Calculations on a neutral Nb vacancy defect (site 3 of 3) in Nb-Ir compound Nb5Ir7 (#25) (24-site supercell) with MS0 yield a DOS near EF (about ±0.4 eV) of 0.813 states/eV per atom.
Calculations on neutral interstitial C in Mn-Ir-Ga compound MnIr4Ga3 (#139) (32-site supercell) with r2SCAN yield a DOS near EF (about ±0.4 eV) of 0.276 states/eV per atom, a spin polarization P close to the Fermi level of 32.78 %, a total spin magnetic moment of the cell of 16.5 μ_B and a largest local magnetic moment (spin contribution) of 3.825 μ_B.